Computed values

crystal; space group; functional; result
Sc3SbN2; P63/mmc; r²SCAN; "lightness (L*) 79; a* coordinate in CIELAB color space 0.00; CIELAB b* 25; chroma in the CIE L*a*b* colour space 25"
La2MoN3; Immm; r²SCAN; "C11 184 GPa; C12 77.6 GPa; C13 99.0 GPa; C22 370 GPa; C23 122 GPa; C33 310 GPa"